Ti5MnPt6 [Immm], (001) surface, 5.9 Å film by BEEF-vdW (remark: doubtful) -> electron work function 4.52 eV
BaMgAuGa2 [Imm2], (100) surface, 11.1 Å film by MS2 -> electron work function 3.45 eV
211 MAX phase Ta2AlC(10-10), 8.0 Å film by GGA-PBEsol -> electron work function 4.28 eV
MgLaNiAl, thin film exposing the (110) face, about 8 Å thick (on the ordered crystal's own axes), with Tl for the outermost Al by N12-SX -> electron work function 3.86 eV
HfZrTi2N4(110) [P4mm, tetragonal], 11.0 Å film by r²SCAN+rVV10 -> electron work function 2.35 eV
Zr3CoGe2(001) [Pnma, orthorhombic], 10.4 Å film by LDA -> electron work function 4.26 eV
Ru2Rh3Pt4(100) [C2/m, monoclinic], 10.9 Å film by r²SCAN -> electron work function 5.07 eV
Pd2AuCuSn4(10-10) [P-3m1, trigonal], 10.7 Å film by HSEsol -> electron work function 4.36 eV
LiNi2Si(110) [Fm-3m, cubic], 7.7 Å film by HISS -> electron work function 4.01 eV
ThCuAsO(100) [P4/nmm, tetragonal], 5.9 Å film by r²SCAN -> electron work function 3.20 eV
TaCu2Al [P4mm], (110) surface, 8.0 Å film by GGA-PBEsol -> electron work function 4.51 eV
Pt3NiAl5(11-20) [P3m1, trigonal], 6.2 Å film by HSE -> electron work function 4.54 eV